compound & space group & theory & result \\
\hline
YCoSn2 & Immm, no. 71 & r2SCAN & absorption cross section per unit volume of a small sphere in water from 400 to 700 nm 12 μm²/μm³; absorption cross section per unit volume of a small sphere in water from 700 to 1350 nm 5.9 μm²/μm³ \\
Pd8Si2S & C2/m, no. 12 & r2SCAN & L* 78; CIELAB red-green coordinate a* 1; CIELAB b* 3; chroma in the CIE L*a*b* colour space 3 \\